At the DFT-HSE06 level, CGe<sub>13</sub> (I-4m2) (remark: doubtful: it includes the strain energy of another functional's geometry) shows a formation energy per atom of 0.21 eV atom⁻¹.
At the r2SCAN+rVV10 level, CoMg<sub>2</sub>Sn (P6<sub>3</sub>/mmc) (uniaxial strain ε = -2% along [11-20]) shows a mean density of states in a window of roughly ±0.2 eV centred on E<sub>F</sub> of 0.526 states/eV per atom, an E<sub>strain</sub> of 2.821 meV/atom and a uniaxial tensile stress (negative in compression) of -2.542 GPa.
According to HSEsol, F<sub>6</sub>HgMgNa<sub>2</sub> (R3) (uniaxially strained by +1% along [1-100], zero transverse strain) has a calculated E<sub>g</sub> (direct) of 4.959 eV.
According to DFT-PBEsol, CaGeRh<sub>2</sub>Tl (I4mm) (at 5 GPa) (remark: without LO-TO splitting) has a highest-frequency Γ mode without LO–TO splitting of 292 cm⁻¹.
At the DFT-PBEsol level, Al<sub>2</sub>GaInN<sub>4</sub> (P-42m) (+2% biaxial strain in (001), no Poisson relaxation) shows an E<sub>strain</sub> of 11.05 meV/atom and an average in-plane stress (tensile positive) of 7.291 GPa.
According to DFT-r2SCAN, CrCo2Zn (Fm-3m) has a net magnetization of 0.65 μ_B/atom.
At the PET-OMAD-S (machine-learned potential) level, AlCuTe<sub>2</sub> (R3m) (uniaxially strained by +4.5% along [1-100], zero transverse strain) shows an E<sub>strain</sub> of 14.24 meV/atom and a uniaxial tensile stress (negative in compression) of 3.650 GPa.
According to HSEsol, Bi<sub>2</sub>NiPt (P-3m1) has a lowest optical-branch frequency at the BZ center (negative for an imaginary mode) of 95.57 cm⁻¹.
At the DFT-HSE06 level, CaGa<sub>4</sub>Pt<sub>3</sub> (P4/mmm) shows a bulk modulus B of 105 GPa.
According to PET-OMat-S (machine-learned potential), Hf<sub>2</sub>S<sub>5</sub>Sn<sub>2</sub>Te<sub>3</sub> (P1) (remark: doubtful: it includes the strain energy of another functional's geometry) has a ΔH<sub>mix</sub> relative to HfSnS<sub>4</sub> (C2/m) and HfSnTe<sub>4</sub> (C2/m) of 3.800 meV/atom.
At the PET-MAD-S 1.6 (machine-learned potential) level, AlGaInP<sub>3</sub> (P6<sub>3</sub>mc) shows a V/N of 22.1 Å3/atom.
According to OFR2, HfTiGe2Si2 (C2) has a mean density of states in a window of roughly ±0.2 eV centred on E<sub>F</sub> of 0.342 states/eV per atom.
According to DFT-PBEsol, Cl<sub>5</sub>FKNa<sub>2</sub>Pd (Cm) has a formation energy per atom of -1.43 eV atom⁻¹.
According to DFT-r2SCAN, ScYZn<sub>4</sub> (C2/m) has a mean density of states in a window of roughly ±0.2 eV centred on E<sub>F</sub> of 0.633 states/eV per atom, a G<sub>VRH</sub> of 37.33 GPa, an E<sub>VRH</sub> of 95.99 GPa, a Poisson's ratio (Hill) of 0.286, a speed of sound (longitudinal, polycrystalline) of 4.531 km/s and an aggregate shear-wave velocity V<sub>S</sub> of 2.481 km/s.
According to rMS-RPBEl, CuAl2-type CuIn<sub>2</sub> has a mean density of states in a window of roughly ±0.2 eV centred on E<sub>F</sub> of 0.367 states/eV per atom.
According to r2SCAN+SOC, AuPdSi<sub>2</sub>Sr (I-4m2) (uniaxially strained by +2.4% along [110], zero transverse strain) has a mean density of states in a window of roughly ±0.2 eV centred on E<sub>F</sub> of 0.417 states/eV per atom, an E<sub>strain</sub> of 4.488 meV/atom and a uniaxial tensile stress (negative in compression) of 3.078 GPa.